Calculated properties

an isolated pair of neutral Ge and Au atoms, lowest electronic state found, positive if the Au end is positive; scalar-relativistic r2SCAN; μ at 1.4 Å separation: -0.26 D; μ at 1.5 Å separation: 0.00 D; μ at 1.6 Å separation: 0.17 D; μ at 1.8 Å separation: 0.31 D; μ at 2 Å separation: 0.22 D; μ at 2.2 Å separation: -0.08 D
gaseous ZnH(SiMe3); PBE0-D3(BJ); dipole moment: 0.99 D; E(HOMO): -6.54 eV; computed HOMO-LUMO energy gap: 5.65 eV; ZPE correction to the electronic energy: 307.9 kJ mol⁻¹; standard entropy S° at 298 K: 386 J/(mol K); harmonic frequency of the mode with the highest IR intensity: 1855 cm⁻¹
gaseous NiCl2(NCMe), NCMe: acetonitrile; PBE0-D3(BJ); dipole moment: 8.79 D; E(HOMO): -7.55 eV; computed HOMO-LUMO energy gap: 4.30 eV; ZPE correction to the electronic energy: 129.2 kJ mol⁻¹; standard entropy S° at 298 K: 427 J/(mol K); harmonic frequency of the mode with the highest IR intensity: 454 cm⁻¹
gaseous WH2(NH2NH)Cp; ωB97X-D3(BJ); dipole moment: 4.16 D
gaseous HfCl3(hmds), hmds: bis(trimethylsilyl)amido; PBE0-D3(BJ); dipole moment: 3.61 D; E(HOMO): -7.66 eV; computed HOMO-LUMO energy gap: 6.26 eV; ZPE correction to the electronic energy: 611.3 kJ mol⁻¹; standard entropy S° at 298 K: 663 J/(mol K); harmonic frequency of the mode with the highest IR intensity: 901 cm⁻¹
gaseous Pt(CO)3(SMe2); PBE0-D3(BJ); dipole moment: 4.67 D; E(HOMO): -6.49 eV; computed HOMO-LUMO energy gap: 5.17 eV; ZPE correction to the electronic energy: 265.0 kJ mol⁻¹; standard entropy S° at 298 K: 506 J/(mol K); harmonic frequency of the mode with the highest IR intensity: 2100 cm⁻¹
isolated neutral Se–In atom pair, lowest electronic state found, positive if the In end is positive; scalar-relativistic r2SCAN; μ at 0.8 Å separation: -1.15 D; μ at 0.9 Å separation: -0.85 D; μ at 1 Å separation: -0.67 D; μ at 1.1 Å separation: -0.44 D; μ at 1.2 Å separation: -0.17 D; μ at 1.3 Å separation: 0.11 D
gaseous Y2(C4H14NSi2)6 (C4H14NSi2 has SMILES C[SiH](C)[N-][SiH](C)C), from the crystal with space group P-1, 2 formula units per primitive cell; rev-vdW-DF2; dipole moment: 1.65 D; harmonic wavenumber of the lowest-frequency vibrational mode: 18 cm⁻¹; average Y-N bond distance: 2.362 Å; mean bridged Y-Y distance: 3.636 Å